ωB97M-V/SMD//B3LYP-D4 predicts that the Si–Si bond-breaking reaction between water and Si(SiH₃)(SnH₃)(OH)-SiH₃ (a cluster representing SiGeSn) under aqueous conditions (pure water, 3 explicit water molecules added, direct reaction, no adduct formed) (remark: this method missed its lab check) has an effective activation Gibbs energy at 25 °C (maximum rise above the lowest preceding minimum, reactants included) of 115.9 kJ mol⁻¹ and a per-bond log10 TST rate (rate in s⁻¹) in water alone at T = 25 °C of -7.5.

r2SCAN-D4/SMD//B3LYP-D4 predicts that the aqueous cleavage of the Si-N bond of SiF-NH at a corner of the cage Si4(NH)6, whose other corners bear H (a cluster model of silicon nitride) by H3PO4 (3 further explicit waters, etchant at 1 mol/L, associative path) (remark: this method missed its lab check; ωB97M-V's Si-N barriers are far below those from measured etch rates) has an effective activation Gibbs energy at 25 °C (maximum rise above the lowest preceding minimum, reactants included) of 24.2 kJ mol⁻¹ and a decadic logarithm of the Eyring–Polanyi rate per bond in s⁻¹ at 25 °C with etchant at 1 mol dm⁻³ of 8.6.

LC-ωPBE-D3(BJ)/SMD//B3LYP-D4 gives the aqueous oxidation of the Si-Si bond of Si(OH)3-SiH2BH3⁻ (a cluster model of boron-doped silicon) by H2O2 (1 M etchant plus 3 more explicit water molecules, one-step oxidation channel, not the lowest channel identified) (remark: this method missed its lab check) an effective activation Gibbs energy at 25 °C (maximum rise above the lowest preceding minimum, reactants included) of 153.1 kJ mol⁻¹.

LC-ωPBE-D3(BJ)/SMD//B3LYP-D4 gives the aqueous cleavage of the Ge-O bond of Ge(OH)3-OSiH3 (a cluster model of SiGe's oxide) by NH2OH (by its O) (3 added explicit waters, c(etchant) = 1 mol/L, along the associative path) (remark: this method missed its lab check) an effective activation Gibbs energy at 25 °C (maximum rise above the lowest preceding minimum, reactants included) of 63.7 kJ mol⁻¹ and a decadic logarithm of the Eyring–Polanyi rate per bond in s⁻¹ at 25 °C with etchant at 1 mol dm⁻³ of 1.6.

DLPNO-CCSD(T)/CBS//B3LYP-D4 plus ωB97M-V/SMD solvation predicts that the aqueous oxidation of the Si-Si bond of Si(OH)3-SiH3 (a cluster model of silicon) by HO2⁻ (2 further explicit waters, etchant at 1 mol/L, multistep oxidation) (remark: this method missed its lab check) has an effective activation Gibbs energy at 25 °C (maximum rise above the lowest preceding minimum, reactants included) of 23.3 kJ mol⁻¹ and a decadic logarithm of the Eyring–Polanyi rate per bond in s⁻¹ at 25 °C with etchant at 1 mol dm⁻³ of 8.7.

LC-ωPBE-D3(BJ)/SMD//B3LYP-D4 gives Si–H bond cleavage in the silicon cluster model SiH(SiH₃)₂-H by HF₂⁻ in aqueous solution (3 added explicit waters, c(etchant) = 1 mol/L, along the associative path) (remark: this method missed its lab check) an effective activation Gibbs energy at 25 °C (maximum rise above the lowest preceding minimum, reactants included) of 82.9 kJ mol⁻¹ and a decadic logarithm of the Eyring–Polanyi rate per bond in s⁻¹ at 25 °C with etchant at 1 mol dm⁻³ of -1.7.

LC-ωPBE-D3(BJ)/SMD//B3LYP-D4 predicts that the aqueous cleavage of the Si-Si bond of SiH(SiH3)2-SiH3 (a cluster model of silicon) by water (helped by H3PO4) (3 further explicit waters, etchant at 1 mol/L, associative path) (remark: this method missed its lab check) has an effective activation Gibbs energy at 25 °C (maximum rise above the lowest preceding minimum, reactants included) of 171.1 kJ mol⁻¹ and a decadic logarithm of the Eyring–Polanyi rate per bond in s⁻¹ at 25 °C with etchant at 1 mol dm⁻³ of -17.2.

LC-ωPBE-D3(BJ)/SMD//B3LYP-D4 gives the aqueous oxidation of the Si-H bond of SiF3-H by peracetic acid (3 further explicit waters, etchant at 1 mol/L, multistep oxidation) (remark: this method missed its lab check; B3LYP-D4 and ωB97M-V disagree, so the saddle may be misplaced) an effective activation Gibbs energy at 25 °C (maximum rise above the lowest preceding minimum, reactants included) of 91.8 kJ mol⁻¹ and a decadic logarithm of the Eyring–Polanyi rate per bond in s⁻¹ at 25 °C with etchant at 1 mol dm⁻³ of -3.3.

LC-ωPBE-D3(BJ)/SMD//B3LYP-D4 predicts that the aqueous cleavage of the B-O bond of B(OH)2-OSi(OH)3 (a cluster model of borosilicate glass) by water (helped by H2PO4⁻) (3 added explicit waters, c(etchant) = 1 mol/L, associative path instead of the lowest path located) (remark: this method missed its lab check) has an effective activation Gibbs energy at 25 °C (maximum rise above the lowest preceding minimum, reactants included) of 30.3 kJ mol⁻¹.

LC-ωPBE-D3(BJ)/SMD//B3LYP-D4 predicts that the aqueous cleavage of the Si-Si bond of Si(GeH3)(SiH3)(OH)-SiH3 (a cluster model of SiGe) by water (3 further explicit waters, in pure water, an alternative to the lowest path found, associative path) (remark: this method missed its lab check) has an effective activation Gibbs energy at 25 °C (maximum rise above the lowest preceding minimum, reactants included) of 122.6 kJ mol⁻¹.

ωB97M-V/SMD//B3LYP-D4 gives the wet-etch reaction in which aqueous HF₂⁻ breaks the Ge-Ge bond of germanium modeled as a GeH₂F-GeH₃ cluster (3 additional explicit water molecules, 1 M etchant, direct pathway without an adduct, not the lowest path found) (remark: this method missed its lab check; ωB97M-V's barriers for Ge and SiGe are far above those from measured etch rates) an effective activation Gibbs energy at 25 °C (maximum rise above the lowest preceding minimum, reactants included) of 133.5 kJ mol⁻¹.

ωB97M-V/SMD//B3LYP-D4 gives the aqueous cleavage of the Si-N bond of Si(NH2)2F-NHSiH3 (a cluster model of silicon nitride) by water (helped by H2PO4⁻) (3 further explicit waters, etchant at 1 mol/L, associative path) (remark: this method missed its lab check; ωB97M-V's Si-N barriers are far below those from measured etch rates) an effective activation Gibbs energy at 25 °C (maximum rise above the lowest preceding minimum, reactants included) of 37.9 kJ mol⁻¹, a decadic logarithm of the Eyring–Polanyi rate per bond in s⁻¹ at 25 °C with etchant at 1 mol dm⁻³ of 6.2 and a log_10 of the second-order transition-state theory rate constant per bond in M⁻¹ s⁻¹ (25 °C, dilute limit) of 6.2.

DLPNO-CCSD(T)/CBS//B3LYP-D4 plus ωB97M-V/SMD solvation gives the aqueous cleavage of the Si-C bond of Si(OSiH3)(OH)2-CH3 (a cluster model of a low-k organosilicate) by acid hydrolysis with H3O⁺ (3 further explicit waters, etchant at 1 mol/L, an alternative to the lowest path found, direct path with no adduct) (remark: this method missed its lab check; probably too high, as the hydronium must stay beside the bond) an effective activation Gibbs energy at 25 °C (maximum rise above the lowest preceding minimum, reactants included) of 198.7 kJ mol⁻¹.

r2SCAN-D4/SMD//B3LYP-D4 gives the aqueous cleavage of the Ge-Ge bond of Ge(GeH3)(SiH3)(OH)-GeH3 (a cluster model of SiGe) by F⁻ (3 further explicit waters, etchant at 1 mol/L, direct path with no adduct) (remark: this method missed its lab check; ωB97M-V's barriers for Ge and SiGe are far above those from measured etch rates) an effective activation Gibbs energy at 25 °C (maximum rise above the lowest preceding minimum, reactants included) of 120.0 kJ mol⁻¹ and a decadic logarithm of the Eyring–Polanyi rate per bond in s⁻¹ at 25 °C with etchant at 1 mol dm⁻³ of -8.2.

LC-ωPBE-D3(BJ)/SMD//B3LYP-D4 gives Si–O bond breaking by HF(aq) in the oxide of SiGe modeled as a SiF₃-OGe(OH)₃ cluster (3 added explicit waters, c(etchant) = 1 mol/L, associative path instead of the lowest path located) (remark: this method missed its lab check; the vibrations don't confirm a saddle) an effective activation Gibbs energy at 25 °C (maximum rise above the lowest preceding minimum, reactants included) of 35.0 kJ mol⁻¹.

LC-ωPBE-D3(BJ)/SMD//B3LYP-D4 gives the aqueous cleavage of the Ge-H bond of GeH(GeH3)2-H (a cluster model of germanium) by HF with H3O⁺ (3 further explicit waters, etchant at 1 mol/L, its parts already together, direct path with no adduct) (remark: this method missed its lab check; ωB97M-V's barriers for Ge and SiGe are far above those from measured etch rates) an effective activation Gibbs energy at 25 °C (maximum rise above the lowest preceding minimum, reactants included) of 135.3 kJ mol⁻¹ and a base-10 logarithm of the per-bond Eyring rate in s⁻¹ at 25 °C and a pre-associated etchant concentration of 1 mol L⁻¹ of -10.9.

ωB97M-V/C-PCM//B3LYP-D4 predicts that F⁻-induced rupture of the Si–Si bond in the model silicon cluster Si(OH)₃-SiH₃ in water with NH₄⁺ present (associative route in 1 M pre-associated etchant with 3 extra explicit solvent waters, an alternative to the lowest-lying route located) (remark: this method missed its lab check) has an effective activation Gibbs energy at 25 °C (maximum rise above the lowest preceding minimum, reactants included) of 52.0 kJ mol⁻¹.

PBE0-D3(BJ)/SMD//B3LYP-D4 gives the aqueous cleavage of the Ge-O bond of GeH2(SiH3)-OH (a cluster model of SiGe) by OH⁻ (3 further explicit waters, etchant at 1 mol/L, associative path) (remark: this method missed its lab check) an effective activation Gibbs energy at 25 °C (maximum rise above the lowest preceding minimum, reactants included) of 40.8 kJ mol⁻¹ and a decadic logarithm of the Eyring–Polanyi rate per bond in s⁻¹ at 25 °C with etchant at 1 mol dm⁻³ of 5.6.

ωB97M-V/C-PCM//B3LYP-D4 gives Si–Ge oxidation by HO₂⁻(aq) in SiGe modeled as the Si(GeH₃)(OH)₂-GeH₃ cluster (3 additional explicit water molecules, 1 M etchant, stepwise oxidation) (remark: this method missed its lab check; ωB97M-V's barriers for Ge and SiGe are far above those from measured etch rates) an effective activation Gibbs energy at 25 °C (maximum rise above the lowest preceding minimum, reactants included) of 37.6 kJ mol⁻¹ and a decadic logarithm of the Eyring–Polanyi rate per bond in s⁻¹ at 25 °C with etchant at 1 mol dm⁻³ of 6.2.

r2SCAN-D4/SMD//B3LYP-D4 predicts that the aqueous cleavage of the Si-O bond of Si(OSiH3)2(SiH3)-OSiH3 (a cluster model of silicon's native oxide) by HF with H3O⁺ (3 more waters included explicitly, 1 mol dm⁻³ etchant with its components already associated, proceeds associatively) (remark: this method missed its lab check) has an effective activation Gibbs energy at 25 °C (maximum rise above the lowest preceding minimum, reactants included) of 63.4 kJ mol⁻¹ and a base-10 logarithm of the per-bond Eyring rate in s⁻¹ at 25 °C and a pre-associated etchant concentration of 1 mol L⁻¹ of 1.7.

PBE0-D3(BJ)/SMD//B3LYP-D4 predicts that the aqueous cleavage of the Ge-Ge bond of GeH2(GeH3)-GeH3 (a cluster model of germanium) by water (helped by ethylenediamine) (3 further explicit waters, etchant at 1 mol/L, direct path with no adduct) (remark: this method missed its lab check; ωB97M-V's barriers for Ge and SiGe are far above those from measured etch rates) has an effective activation Gibbs energy at 25 °C (maximum rise above the lowest preceding minimum, reactants included) of 120.7 kJ mol⁻¹ and a decadic logarithm of the Eyring–Polanyi rate per bond in s⁻¹ at 25 °C with etchant at 1 mol dm⁻³ of -8.3.

LC-ωPBE-D3(BJ)/SMD//B3LYP-D4 predicts that Ge–Si oxidation by HO₂⁻(aq) in SiGe modeled as the GeF₃-SiH₃ cluster (3 additional explicit water molecules, 1 M etchant, stepwise oxidation) (remark: this method missed its lab check; ωB97M-V's barriers for Ge and SiGe are far above those from measured etch rates) has an effective activation Gibbs energy at 25 °C (maximum rise above the lowest preceding minimum, reactants included) of 89.7 kJ mol⁻¹ and a decadic logarithm of the Eyring–Polanyi rate per bond in s⁻¹ at 25 °C with etchant at 1 mol dm⁻³ of -2.9.

PBE0-D3(BJ)/SMD//B3LYP-D4 gives the aqueous cleavage of the B-N bond of B(NH2)(OH)-NHB(NH2)2 (a cluster model of boron nitride) by HF2⁻ (3 added explicit waters, c(etchant) = 1 mol/L, along the associative path) (remark: this method missed its lab check) an effective activation Gibbs energy at 25 °C (maximum rise above the lowest preceding minimum, reactants included) of 56.3 kJ mol⁻¹ and a decadic logarithm of the Eyring–Polanyi rate per bond in s⁻¹ at 25 °C with etchant at 1 mol dm⁻³ of 2.9.

PBE0-D3(BJ)/SMD//B3LYP-D4 predicts that aqueous-phase rupture of the Si–O linkage in Si(OSiH₃)₃-OH, a cluster mimicking SiO₂, by a pair of HF molecules (associative route in 1 M pre-associated etchant with 3 extra explicit solvent waters, an alternative to the lowest-lying route located) (remark: this method missed its lab check) has an effective activation Gibbs energy at 25 °C (maximum rise above the lowest preceding minimum, reactants included) of 73.8 kJ mol⁻¹.

PBE0-D3(BJ)/SMD//B3LYP-D4 gives water-induced Si–O bond rupture in a low-κ organosilicate modeled as a Si(CH₃)₂(OH)-OSiH₃ cluster in aqueous solution (associative mechanism in pure water, 3 extra explicit H2O, alternative to the lowest-energy path found) (remark: this method missed its lab check) an effective activation Gibbs energy at 25 °C (maximum rise above the lowest preceding minimum, reactants included) of 124.2 kJ mol⁻¹.

r2SCAN-D4/SMD//B3LYP-D4 gives Si–O bond scission in aqueous Si(OSiH₃)₂(OCH₃)-OSiH₃, a molecular model of SiO₂, by H2O with the aid of H₃PO₄ (3 added explicit waters, c(etchant) = 1 mol/L, associative path instead of the lowest path located) (remark: this method missed its lab check) an effective activation Gibbs energy at 25 °C (maximum rise above the lowest preceding minimum, reactants included) of 111.8 kJ mol⁻¹.

PBE0-D3(BJ)/SMD//B3LYP-D4 gives splitting of Si(CH₃)₂(OH)–CH₃ (a cluster mimicking low-k organosilica) at the Si–C bond by F⁻ in water (explicit solvation by 3 extra waters, 1 molar etchant, direct channel, not via an adduct) (remark: this method missed its lab check) an effective activation Gibbs energy at 25 °C (maximum rise above the lowest preceding minimum, reactants included) of 172.8 kJ mol⁻¹ and a decadic logarithm of the Eyring–Polanyi rate per bond in s⁻¹ at 25 °C with etchant at 1 mol dm⁻³ of -17.5.

PBE0-D3(BJ)/SMD//B3LYP-D4 predicts that the aqueous cleavage of the B-N bond of B(OH)2-NHB(NH2)2 (a cluster model of boron nitride) by F⁻ (3 further explicit waters, etchant at 1 mol/L, associative path) (remark: this method missed its lab check) has an effective activation Gibbs energy at 25 °C (maximum rise above the lowest preceding minimum, reactants included) of 72.5 kJ mol⁻¹ and a decadic logarithm of the Eyring–Polanyi rate per bond in s⁻¹ at 25 °C with etchant at 1 mol dm⁻³ of 0.1.

ωB97M-V/SMD//B3LYP-D4 predicts that the aqueous cleavage of the Si-O bond of Si(OH)3-OSi(OH)3 (a cluster model of SiO2) by acid hydrolysis with H3O⁺ (4 further explicit waters, etchant at 1 mol/L, associative path) (remark: this method missed its lab check; probably too high, as the hydronium must stay beside the bond) has an effective activation Gibbs energy at 25 °C (maximum rise above the lowest preceding minimum, reactants included) of 80.9 kJ mol⁻¹, a decadic logarithm of the Eyring–Polanyi rate per bond in s⁻¹ at 25 °C with etchant at 1 mol dm⁻³ of -1.4 and a log_10 of the second-order transition-state theory rate constant per bond in M⁻¹ s⁻¹ (25 °C, dilute limit) of -1.4.

r2SCAN-D4/SMD//B3LYP-D4 gives Ge-Ge bond cleavage by HCl in the germanium cluster model GeH₂(GeH₃)-GeH₃ in water (explicit solvation by 3 extra waters, 1 molar etchant in preassociated form, direct channel, not via an adduct) (remark: this method missed its lab check; ωB97M-V's barriers for Ge and SiGe are far above those from measured etch rates) an effective activation Gibbs energy at 25 °C (maximum rise above the lowest preceding minimum, reactants included) of 143.5 kJ mol⁻¹ and a base-10 logarithm of the per-bond Eyring rate in s⁻¹ at 25 °C and a pre-associated etchant concentration of 1 mol L⁻¹ of -12.4.

ωB97M-V/SMD//B3LYP-D4 gives the aqueous cleavage of the Si-H bond of Si(BH3⁻)(SiH3)(OH)-H (a cluster model of silicon with boron) by OH⁻ (3 added explicit waters, c(etchant) = 1 mol/L, along the associative path) (remark: this method missed its lab check; continuum solvation is poor at so high a charge) an effective activation Gibbs energy at 25 °C (maximum rise above the lowest preceding minimum, reactants included) of 76.0 kJ mol⁻¹, a decadic logarithm of the Eyring–Polanyi rate per bond in s⁻¹ at 25 °C with etchant at 1 mol dm⁻³ of -0.5 and a log_10 of the second-order transition-state theory rate constant per bond in M⁻¹ s⁻¹ (25 °C, dilute limit) of -0.5.

ωB97M-V/SMD//B3LYP-D4 gives the aqueous cleavage of the Ge-O bond of GeH(GeH3)2-OH (a cluster model of germanium) by H2O2 (keeping its O-O bond) (3 added explicit waters, c(etchant) = 1 mol/L, along the associative path) (remark: this method missed its lab check) an effective activation Gibbs energy at 25 °C (maximum rise above the lowest preceding minimum, reactants included) of 99.6 kJ mol⁻¹, a decadic logarithm of the Eyring–Polanyi rate per bond in s⁻¹ at 25 °C with etchant at 1 mol dm⁻³ of -4.6 and a log_10 of the second-order transition-state theory rate constant per bond in M⁻¹ s⁻¹ (25 °C, dilute limit) of -4.6.